Calculated properties

Formula & Space group & System & Method & Remark & Result \\
\hline
Rh5AuIn4 & P4/mmm & Ag substituting for Rh (next to 8 In and 6 Rh), 1 in 20 & r2SCAN meta-GGA & - & density of states within about 0.4 eV of the Fermi level 0.512 states/eV per atom \\
Hf2CSe & P63/mmc & (11-20) surface, 5.1 Å film & r2SCAN meta-GGA & doubtful & density of states within about 0.2 eV of the Fermi level 0.599 states/eV per atom \\
Br4CdGe & C2/m, no. 12 & nanosheet, 2L & DFT-LDA & - & electron affinity 4.3 eV \\
(11-20)-oriented AlCuMo2Ru4 surface & R-3m, no. 166 & film thickness 4.3 Å & r²SCAN+D3(BJ)+SOC & doubtful: it includes the strain energy of another functional's geometry & surface energy 3.0 J/m² \\
Br6InSnY & P312, no. 149 & neutral missing Br atom (v(Br)), 27 atoms per supercell & HSE06 hybrid DFT & - & calculated widest gap near the Fermi level 1.636 eV; calculated gap between filled and empty levels 1.568 eV; net spin moment of the cell 1 μB; largest spin moment on one atom 0.310 μB \\
AuBi2Sb & R-3m & (10-10) surface, 7.4 Å film & DFT (PBEsol) & - & density of states within about 0.2 eV of the Fermi level 0.308 states/eV per atom \\
Al2O7V2 & C2/c, no. 15 & - & r²SCAN50 & doubtful & calculated widest gap near the Fermi level 6.800 eV \\
As2LaPd2Sr & P-3m1, no. 164 & K on the Sr site (K(Sr)), 1/4 substitution & TM & doubtful & density of states within about 0.4 eV of the Fermi level 0.358 states/eV per atom \\
(100)-oriented BiCsMg surface & P4/nmm, no. 129 & film thickness 10.0 Å & TM & - & calculated band gap 0.6 eV \\
CaFe4O12Sr3 & Amm2, no. 38 & - & PBEsol+DMFT & - & largest lasting moment of a d shell in the paramagnet 3.630 μB; largest instantaneous moment of a d shell 3.806 μB \\
(100)-oriented BeGeN2 surface & Pna2_1, no. 33 & film thickness 12.9 Å & HSE06 hybrid DFT & - & ionization potential 6.2 eV \\
chalcopyrite GeMgP2 & - & As on the Mg site (As(Mg)), 1/8 substitution & r²SCAN+rVV10 & doubtful: it includes the strain energy of another functional's geometry & substitution energy 3.3 eV \\
β-Ti3Au & Pm-3n & Ag substituting for Ti, 1 in 24 & r2SCAN meta-GGA & - & density of states within about 0.4 eV of the Fermi level 0.998 states/eV per atom \\
GeRu2Si & P2_1, no. 4 & - & PET-MAD-S 1.6 (machine-learned potential) & - & lowest optical phonon at the zone centre (negative if imaginary) 114.4 cm⁻¹ \\
body-centered cubic Au & - & Co on a lattice site (Co(Au)), 1/32 substitution & r2SCAN meta-GGA & - & density of states within about 0.4 eV of the Fermi level 0.291 states/eV per atom; spin polarisation near the Fermi level -10.36 %; largest spin moment on one atom 2.153 μB \\
stannite-type Cu2SiTe4Zn & - & C on the Si site (C(Si)), 1/5 substitution & vdW-DF2 & doubtful: it includes the strain energy of another functional's geometry & substitution energy 3.5 eV \\
GaInNNi6 & F-43m, no. 216 & - & RPA@r²SCAN & - & energy of mixing from Ni6In2N and Ni6Ga2N in the Fm-3m structure 12.71 meV/atom \\
AgV2Zr3 & P4/mmm, no. 123 & - & HSE06 hybrid DFT & - & calculated band gap 0.0 eV \\
As2Ba2Mn2O & C2/m, no. 12 & neutral H interstitial (H(i)), 28 atoms per supercell & DD-r²SCANH & - & calculated widest gap near the Fermi level 0.952 eV; calculated gap between filled and empty levels 0.952 eV; net spin moment of the cell 1 μB; largest spin moment on one atom 3.938 μB \\
MgScZn3 & Cmcm & (001) surface, 6.5 Å film & r2SCAN meta-GGA & doubtful & density of states within about 0.2 eV of the Fermi level 0.689 states/eV per atom \\
(10-11)-oriented Ag2Ti surface & P6/mmm, no. 191 & film thickness 4.5 Å & HSE06 hybrid DFT & - & density of states within about 0.2 eV of the Fermi level 0.551 states/eV per atom \\
(110)-oriented Co4MnPd surface & P2/m, no. 10 & film thickness 4.4 Å & DFT (PBEsol) & - & density of states within about 0.2 eV of the Fermi level 1.264 states/eV per atom; largest spin moment on one atom 3.839 μB \\
Al5Co & I4/mcm, no. 140 & neutral Co interstitial (Co(i)), Al-rich limit, 24-atom supercell & PET-OMat-S (machine-learned potential) & - & formation energy 1.0 eV \\
(001)-oriented AlO5Ti2 surface & Cmcm, no. 63 & film thickness 14.5 Å & PBEsol+DMFT & - & largest lasting moment of a d shell in the paramagnet 0.868 μB; largest instantaneous moment of a d shell 1.403 μB \\